1. Nowotny–Juza LiZnP, 4 GPa: GW (G0W0 from PBE) theoretical energy band gap 1.82 eV; vs measured: LiZnP (half-Heusler, F-43m) at ambient pressure: band gap = 2.04 eV
2. cubic CdF2, same cell size and shape as CaF2: PBE theoretical energy band gap 3.02 eV; vs measured: unstrained CdF2 (cubic fluorite, Fm-3m): band gap = 8.0 eV
3. fluorite-type VH2, (001) in-plane biaxial strain of -1.5%: WC theoretical energy band gap 0.00 eV
4. Zr2HfN3 (P-3m1): PBEsol theoretical energy band gap 0.00 eV
5. cadmoselite (CdSe): HSE06 theoretical energy band gap 1.57 eV; vs measured: band gap = 1.8 eV (295 K)
6. CsSbF6 (R-3), same cell size and shape as CsBrF6: PBE0@PBE theoretical energy band gap 8.44 eV
7. PtRhCu2 (I-4m2): PBEsol theoretical energy band gap 0.00 eV
8. rock-salt HfC: WC theoretical energy band gap 0.00 eV